Calculated properties

According to optB88-vdW//rev-vdW-DF2, RuI₃(ads) → RuI₂(ads) + I(ads) on the Ru(0001) surface (remark: this method puts whole depositions too far uphill) has a ΔE_r (each adsorbed species calculated separately) of -0.28 eV.
According to RPBE//rev-vdW-DF2, BHOH(ads) → BOH(ads) + H(ads) on the Mo(321) surface (remark: not checked against measurements) has a ΔE_r (each adsorbed species calculated separately) of -0.36 eV.
According to rev-vdW-DF2//r²SCAN+rVV10, the etch step (*O)2SiF2 + HF(g) + HF(g) → (*O)SiF3 + *OH + HF(g) (HF breaking the Si-O back bond, with a second HF as the proton's relay) on amorphous SiO2 with 4.1 F per nm² (at the Si that starts bonded to F at 1.56, F at 1.58, O at 1.60 and O at 1.61 Å, whose 1.61 Å bond breaks, 1.45 nm² cell) (remark: not checked against measurements; one patch of a glass that a learned potential made; one site of one small amorphous model; the surface is metastable, as it has a lower form) has a reaction energy ΔE_r (free reactants → free products) of -0.30 eV, an energy of the adsorbed products relative to the separated reactants of -0.76 eV and a desorption energy E_des of the volatile product of 0.45 eV.